Simulation summary

ordered In0.5GaAl0.5O3 (No. 146) by LDA -> effective mass of electrons 0.26 m_e
zircon-type scandium phosphate (No. 141), -0.5% equibiaxial strain in (001) by rSCAN (remark: doubtful) -> effective mass of electrons 2.55 m_e
CaCO3 (Pnma), -1% biaxial strain in the (010) plane by PBE -> effective mass of electrons 1.40 m_e
perovskite thallium manganese fluoride, +2.25% strain along the [001] axis, no transverse cell relaxation by r2SCAN (remark: doubtful) -> effective mass of electrons 0.48 m_e
Cs2LiBiBr6 (No. 225), +1% strain along the [111] axis, no transverse cell relaxation by GLLB-SC (remark: doubtful) -> effective mass of electrons 0.56 m_e
ordered PbZr0.5Ti0.5O3 (No. 25) by PBE (remark: doubtful) -> effective mass of electrons 0.33 m_e
GeC3O8 (No. 5) by optB88-vdW -> effective mass of electrons 0.85 m_e
ordered Ba0.5Ca0.5Hf0.5Zr0.5O3 (No. 82), +1% equibiaxial strain in (100) by r2SCAN -> effective mass of electrons 1.16 m_e
ordered WS1.5Se0.5 (No. 156), ε_[11-20] = +1%, uniaxial by PBE (remark: doubtful) -> effective mass of electrons 0.51 m_e
ordered Mg0.25Zn0.75O (No. 6), +1.5% equibiaxial strain in (010) by GLLB-SC -> effective mass of electrons 0.30 m_e
ZrO2 (I41/amd), on the lattice of TiO2 by SCAN -> effective mass of electrons 0.48 m_e
ordered CuIn0.5Al0.5O2 (No. 164) by r2SCAN -> effective mass of electrons 0.54 m_e
yttrium niobate (No. 115) by LDA (remark: doubtful) -> effective mass of electrons 0.58 m_e
Pb3S2Se (I4/mmm) by PBE -> effective mass of electrons 0.14 m_e
Pb2SnTiO6 (R3m) by r2SCAN -> effective mass of electrons 1.01 m_e
ordered W0.75Mo0.25Se1.75Te0.25 (No. 8), applied [001]–[010] shear of +3.38% by GFN1-xTB (tight binding) (remark: doubtful) -> effective mass of electrons 0.68 m_e
h-BN (P63/mmc), +1.5% biaxial strain in the (0001) plane by LDA -> effective mass of electrons 0.50 m_e
rutile titanium dioxide (No. 136) by r2SCAN (remark: doubtful) -> effective mass of electrons 0.86 m_e; vs observed: TiO2 (anatase, I41/amd): electron mass 1 m_e (smallest effective mass, slightly oxygen-deficient)
YAlN2 (No. 166) by PBE -> effective mass of electrons 0.32 m_e
Ba4GaTaO8 (No. 12), ε_[100] = +3.6%, uniaxial by PBEsol (remark: doubtful) -> effective mass of electrons 1.72 m_e
Cs2RbBr3 (No. 139) by PBE -> effective mass of electrons 0.39 m_e
Ga5AlN6 (No. 8), +1.2% equibiaxial strain in (001) by PBE -> effective mass of electrons 0.18 m_e
B3PSb2 (P3m1), +1% biaxial strain in the (0001) plane by PBEsol -> effective mass of electrons 0.36 m_e
ordered Hf0.75Zr0.25O2 (No. 1), applied [010]–[001] shear of +4.5% by PBE -> effective mass of electrons 1.46 m_e
ordered Si0.5Ge0.5O2 (No. 14), +0.75% equibiaxial strain in (001) by mBJ -> effective mass of electrons 0.40 m_e
2H-WS2 (P63/mmc), +1.5% biaxial strain in the (0001) plane by GFN1-xTB (tight binding) -> effective mass of electrons 0.55 m_e
ZrWO5 (No. 6), +1% equibiaxial strain in (001) by GLLB-SC (remark: doubtful) -> effective mass of electrons 0.84 m_e
LuYO3 (No. 156) by PBEsol -> effective mass of electrons 0.80 m_e
ordered Ga0.5Al0.5P (No. 160), +3% biaxial (11-20) strain at constant perpendicular cell length by PBE+D3(BJ) -> effective mass of electrons 0.12 m_e
ordered Sn0.75Si0.25C (No. 215) by optB86b-vdW -> effective mass of electrons 7.78 m_e
ordered BaZr0.5Ti0.5O3 (No. 225) by RPBE -> effective mass of electrons 0.64 m_e
scandium niobate (No. 65), applied [001]–[100] shear of +2.25% by PBEsol -> effective mass of electrons 0.82 m_e